{"compound": "YScCr2O6 (yttrium scandium chromium oxide)", "space_group": "R3, rhombohedral", "method": "r2SCAN+U and HSE06", "vibrational frequency with the highest IR intensity [cm-1]": 462, "maximum IR mode intensity [km/mol]": 4085, "total integrated IR intensity [km/mol]": 9484, "highest polar longitudinal optical phonon frequency [cm-1]": 737}
{"compound": "In2S5Te", "space_group": "P1, triclinic", "method": "r2SCAN+rVV10 and r2SCAN", "vibrational frequency with the highest IR intensity [cm-1]": 280, "maximum IR mode intensity [km/mol]": 452, "total integrated IR intensity [km/mol]": 3168, "highest polar longitudinal optical phonon frequency [cm-1]": 380}
{"compound": "B2CaO4(I)", "method": "r²SCAN", "vibrational frequency with the highest IR intensity [cm-1]": 1421, "maximum IR mode intensity [km/mol]": 2358, "total integrated IR intensity [km/mol]": 5941, "highest polar longitudinal optical phonon frequency [cm-1]": 1603}
{"compound": "As2SO6", "space_group": "P21212", "method": "r2SCAN+rVV10 and r2SCAN", "vibrational frequency with the highest IR intensity [cm-1]": 644, "maximum IR mode intensity [km/mol]": 1562, "total integrated IR intensity [km/mol]": 7344, "highest polar longitudinal optical phonon frequency [cm-1]": 1304}
{"compound": "InGeAsS", "space_group": "P3m1", "method": "r2SCAN+rVV10 and r2SCAN", "vibrational frequency with the highest IR intensity [cm-1]": 260, "maximum IR mode intensity [km/mol]": 589, "total integrated IR intensity [km/mol]": 686, "highest polar longitudinal optical phonon frequency [cm-1]": 301}
{"compound": "CaO4Y", "space_group": "Cm, monoclinic", "method": "r2SCAN and HSE06", "vibrational frequency with the highest IR intensity [cm-1]": 407, "maximum IR mode intensity [km/mol]": 525, "total integrated IR intensity [km/mol]": 2764, "highest polar longitudinal optical phonon frequency [cm-1]": 1199}
{"compound": "CaMnO12P4", "space_group": "C2/c, monoclinic", "method": "r2SCAN+U and HSE06", "vibrational frequency with the highest IR intensity [cm-1]": 1272, "maximum IR mode intensity [km/mol]": 1945, "total integrated IR intensity [km/mol]": 12655, "highest polar longitudinal optical phonon frequency [cm-1]": 1349}
{"compound": "Ba2Mg2MnF10 (barium magnesium manganese fluoride)", "space_group": "C2/m, monoclinic", "method": "r2SCAN+U and HSE06", "vibrational frequency with the highest IR intensity [cm-1]": 502, "maximum IR mode intensity [km/mol]": 300, "total integrated IR intensity [km/mol]": 3675, "highest polar longitudinal optical phonon frequency [cm-1]": 570}
{"compound": "AgCd2GaTe4", "space_group": "I-42m", "method": "r2SCAN+rVV10 and r2SCAN", "vibrational frequency with the highest IR intensity [cm-1]": 199, "maximum IR mode intensity [km/mol]": 306, "total integrated IR intensity [km/mol]": 974, "highest polar longitudinal optical phonon frequency [cm-1]": 210}
{"compound": "As2BaF22Xe5", "space_group": "Fmmm, orthorhombic", "method": "r²SCAN", "vibrational frequency with the highest IR intensity [cm-1]": 523, "maximum IR mode intensity [km/mol]": 882, "total integrated IR intensity [km/mol]": 6290, "highest polar longitudinal optical phonon frequency [cm-1]": 718}
{"compound": "NpCl3 (neptunium chloride)", "space_group": "P63/m, hexagonal", "method": "r2SCAN+rVV10 and HSE06", "vibrational frequency with the highest IR intensity [cm-1]": 148, "maximum IR mode intensity [km/mol]": 407, "total integrated IR intensity [km/mol]": 727, "highest polar longitudinal optical phonon frequency [cm-1]": 238}
{"compound": "AsFeO6Sr2", "space_group": "Fm-3m, cubic", "method": "r2SCAN+U and HSE06", "vibrational frequency with the highest IR intensity [cm-1]": 235, "maximum IR mode intensity [km/mol]": 5510, "total integrated IR intensity [km/mol]": 10823, "highest polar longitudinal optical phonon frequency [cm-1]": 743}
{"compound": "LaNb3O9 (lanthanum niobium oxide)", "space_group": "C2, monoclinic", "method": "r²SCAN", "vibrational frequency with the highest IR intensity [cm-1]": 57, "maximum IR mode intensity [km/mol]": 3305, "total integrated IR intensity [km/mol]": 31855, "highest polar longitudinal optical phonon frequency [cm-1]": 967}
{"compound": "sarcopside Fe3(PO4)2", "space_group": "P21/c", "method": "r2SCAN+U and HSE06", "vibrational frequency with the highest IR intensity [cm-1]": 1045, "maximum IR mode intensity [km/mol]": 1796, "total integrated IR intensity [km/mol]": 8313, "highest polar longitudinal optical phonon frequency [cm-1]": 1148}
{"compound": "K2Hf2O5 (potassium hafnium oxide)", "space_group": "Pnna, orthorhombic", "method": "r²SCAN", "vibrational frequency with the highest IR intensity [cm-1]": 588, "maximum IR mode intensity [km/mol]": 923, "total integrated IR intensity [km/mol]": 7554, "highest polar longitudinal optical phonon frequency [cm-1]": 773}
{"compound": "alpha-B2MnO4", "method": "r2SCAN+U and HSE06", "vibrational frequency with the highest IR intensity [cm-1]": 841, "maximum IR mode intensity [km/mol]": 894, "total integrated IR intensity [km/mol]": 6649, "highest polar longitudinal optical phonon frequency [cm-1]": 1212}
{"compound": "AgZn2AlS4 (silver zinc aluminum sulfide)", "space_group": "I-42m, tetragonal", "method": "r²SCAN", "vibrational frequency with the highest IR intensity [cm-1]": 431, "maximum IR mode intensity [km/mol]": 813, "total integrated IR intensity [km/mol]": 2559, "highest polar longitudinal optical phonon frequency [cm-1]": 483}
{"compound": "O6SrTeV", "space_group": "P-31c, trigonal", "method": "r2SCAN and HSE06", "vibrational frequency with the highest IR intensity [cm-1]": 336, "maximum IR mode intensity [km/mol]": 2614, "total integrated IR intensity [km/mol]": 6811, "highest polar longitudinal optical phonon frequency [cm-1]": 729}
{"compound": "CsSmMnSe3 (cesium samarium manganese selenide)", "space_group": "Cmcm, orthorhombic", "method": "r2SCAN+rVV10 and HSE06", "vibrational frequency with the highest IR intensity [cm-1]": 126, "maximum IR mode intensity [km/mol]": 303, "total integrated IR intensity [km/mol]": 1007, "highest polar longitudinal optical phonon frequency [cm-1]": 263}
{"compound": "YSc5N6 (yttrium scandium nitride)", "space_group": "C2/m, monoclinic", "method": "r²SCAN", "vibrational frequency with the highest IR intensity [cm-1]": 234, "maximum IR mode intensity [km/mol]": 6730, "total integrated IR intensity [km/mol]": 28222, "highest polar longitudinal optical phonon frequency [cm-1]": 647}
{"compound": "Ba2YCr3O7 (barium yttrium chromium oxide)", "space_group": "Pmmm, orthorhombic", "method": "r2SCAN+U and HSE06", "vibrational frequency with the highest IR intensity [cm-1]": 342, "maximum IR mode intensity [km/mol]": 2136, "total integrated IR intensity [km/mol]": 13694, "highest polar longitudinal optical phonon frequency [cm-1]": 687}
{"compound": "SSe3Sn2", "space_group": "Pm, monoclinic", "method": "r2SCAN+rVV10 and r2SCAN", "vibrational frequency with the highest IR intensity [cm-1]": 154, "maximum IR mode intensity [km/mol]": 601, "total integrated IR intensity [km/mol]": 1827, "highest polar longitudinal optical phonon frequency [cm-1]": 307}
{"compound": "AsBa6P3", "space_group": "R3, rhombohedral", "method": "r2SCAN+rVV10 and r2SCAN", "vibrational frequency with the highest IR intensity [cm-1]": 189, "maximum IR mode intensity [km/mol]": 1059, "total integrated IR intensity [km/mol]": 4143, "highest polar longitudinal optical phonon frequency [cm-1]": 243}
{"compound": "AsCdGaS", "space_group": "R3m, rhombohedral", "method": "r²SCAN", "vibrational frequency with the highest IR intensity [cm-1]": 312, "maximum IR mode intensity [km/mol]": 394, "total integrated IR intensity [km/mol]": 1140, "highest polar longitudinal optical phonon frequency [cm-1]": 355}